First-principles data

Q: What does r2SCAN give for a tetragonal AgCu₂TaS₄(100) slab (P4̄2m) (terminated by a half-occupied layer of Cu over 2 S)?
A: The specific surface energy is 0.46 J/m2.

Q: What does r2SCAN+rVV10 give for an orthorhombic Ba₃Al₂As₄(011) slab (Pnma) (terminated by Ba over As)?
A: The specific surface energy is 0.79 J/m2.

Task: estimate the r2SCAN result for an orthorhombic LaPd₂Ge(100) slab (Pnma) (terminated by La over Ge).
Answer: specific surface energy 1.14 J/m2

Q: What does r2SCAN give for a monoclinic Sr₂RhSbO₆(010) slab (P2₁/c) (terminated by 2 O over Sr)?
A: The specific surface energy is 1.52 J/m2.

Task: estimate the r2SCAN+rVV10 result for a tetragonal CaBiS₂F(112) slab (P4/nmm) (terminated by CaS over Bi).
Answer: specific surface energy 0.57 J/m2

Q: What does r2SCAN give for a perovskite Ti₃AlN(111) slab (terminated by a half-occupied layer of N over Ti₃Al)?
A: The specific surface energy is 2.29 J/m2.

Q: What does r2SCAN give for a monoclinic Nb₂Se(001) slab (C2/m) (terminated by Nb over Se)?
A: The specific surface energy is 0.68 J/m2.

Task: estimate the r2SCAN result for an orthorhombic NdRhSi₂(010) slab (Cmcm) (terminated by Si over Nd).
Answer: specific surface energy 1.66 J/m2

Q: What does r2SCAN+U give for a triclinic Co₃Cr₄(PO₄)₆(010) slab (P1̄) (terminated by O (out of CrO₃) over CrO₂ (out of CrO₃) and P)?
A: The specific surface energy is 1.00 J/m2.

Q: What does r2SCAN give for a tetragonal Pd₅AgP(100) slab (P4/mmm) (terminated by a half-occupied layer of Pd₂Ag over Pd₃P)?
A: The specific surface energy is 1.49 J/m2.

Q: What does r2SCAN give for the (0001) surface of Ca3Ag2Al7 (R-3m) (ending in half a plane of Al over Ca)?
A: The specific surface energy is 1.00 J/m2.

Q: What does r2SCAN give for the (100) surface of Ca2PdCu (P21/m) (ending in 2 Ca over PdCu)?
A: The specific surface energy is 0.53 J/m2.

Task: estimate the r2SCAN+rVV10 result for a monoclinic KAl₂Br₇(001) slab (P2₁/c) (terminated by Br (out of KBr₃) over AlBr, Br, KBr₂ (out of KBr₃) and Br).
Answer: specific surface energy 0.16 J/m2

Task: estimate the r2SCAN result for a cubic Zr₉Co₇In₁₄(100) slab (Fm3̄m) (terminated by a half-occupied layer of In over Co).
Answer: specific surface energy 1.39 J/m2

Q: What does r2SCAN give for an orthorhombic K₂PO₃F(101) slab (Pnma) (terminated by F over F)?
A: The specific surface energy is 0.34 J/m2.

Q: What does r2SCAN give for an orthorhombic InAlN₂(010) slab (Pna2₁) (terminated by N over InAl)?
A: The specific surface energy is 1.95 J/m2.